Calculated properties

Within r²SCAN, a missing aluminum atom paired with a carbon interstitial defect in HfAl [Cmcm, No. 63] (in a hole beside the vacant site) (remark: not checked against measurements) is found to have a formation energy relative to that of off-center C on Al's site of -0.42 eV.